At the r2SCAN meta-GGA level, La$_{2}$CrTaN$_{5}$ [P2$_{1}$, No. 4] shows an atomization energy per atom with SOC of 6.06 eV/atom. According to HSE06 hybrid DFT, Na$_{2}$InVF$_{6}$ [P1, No. 1] has a calculated direct gap E$_{g}$^dir of 3.32 eV.